DFT results

4H-carborundum, carbon–vacancy complex (C(Si)–V(Si)), h-site Si next to h-site Si, N↑ − N↓ equivalent to 1 μB with defect charge +1 and 0 μB with defect charge 0; r2SCAN + one-dimensional multiphonon theory with HSE06 coupling (remark: the same atoms are lower as another defect; may be a broken-symmetry spin state; the spin is unsure; such values missed their lab check badly, and real capture can be far faster); direct non-radiative multiphonon capture cross-section for holes at 300 K, defect initially in charge state 0 1.3e-15 cm²
(0001)-oriented α-Al2O3 with a hydroxylated surface, 15.3 bridge-bonded OH per nm², reaction O-H* + Cu(hfac)2 → O-Cu(hfac)* + Hhfac (first ligand exchange), 1.37 nm² simulation cell; HSE06-D3(BJ)//r2SCAN+rVV10 (remark: not checked against measurements); precursor-state adsorption energy before reaction (negative = bound) -1.94 eV; energy change on going from the separated reactants to the separated products 0.19 eV; reaction energy for the lowest-energy site found, between separated reactants and separated products -0.27 eV; product-complex energy relative to the separated reactants (products adsorbed, not yet desorbed) -0.82 eV; product desorption energy 1.01 eV